Simulation summary

Formula, Symmetry, System, Functional, Remark, Result
τ-AlMn, #123, "Zn substituting for Mn, 1/16 substitution", GGA-PBEsol, -, energy of substitution 0.52 eV
FO7Ta3, #65, "(010) slab, film 10.7 angstroms in thickness", GGA-PBEsol, -, ionization potential 5.59 eV
huanzalaite (MgO4W), -, "In substituting for W, 1/4 substitution", DFT-LDA, doubtful: it includes the strain energy of another functional's geometry, energy of substitution 9.65 eV
As4SiSnZn2, #82, "In substituting for Zn (site 1 of 2), 1/8 substitution", PET-OMat-S (machine-learned potential), -, energy of substitution 0.46 eV
In3Pt2, #164, "(10-10) slab, film 3.9 angstroms in thickness", r²SCAN, -, density of states within about 0.2 eV of the Fermi energy 0.660 states/eV per atom
H2HgNCl, Pmma, "sheet, 2 layers", rVV10, -, conduction band minimum below the vacuum level 6.66 eV
Au4In3Sn3, #156, "Ag substituting for Au (site 1 of 4), 1/12 substitution", r²SCAN, -, cell length a 4.529 Å; c-axis lattice parameter 13.32 Å; average nearest-neighbor distance at the 8-coordinate dopant site 2.867 Å; relative change in volume per atom 0.113 %
Au2InTm2, #127, "(100) slab, film 3.9 angstroms in thickness", GGA-PBEsol, -, magnetization M 0.49 μB/atom
Ni5Sn, #155, "Co substituting for Ni (next to 9 Ni and 3 Sn), 1/20 substitution", GGA-PBEsol, -, cell length a 4.418 Å; c-axis lattice parameter 12.54 Å; average nearest-neighbor distance at the 12-coordinate dopant site 2.545 Å; relative change in volume per atom 0.148 %
Cr2PtW, #40, -, GGA-PBEsol, -, volume per atom 13.5 Å3/atom
CaSi3, #139, "Bi substituting for Si (site 2 of 2), 1/48 substitution", rVV10, -, density of states within about 0.4 eV of the Fermi energy 0.339 states/eV per atom
palmierite-type Ba3Nb2O8, -, -, HSEsol, -, computed bandgap 6.06 eV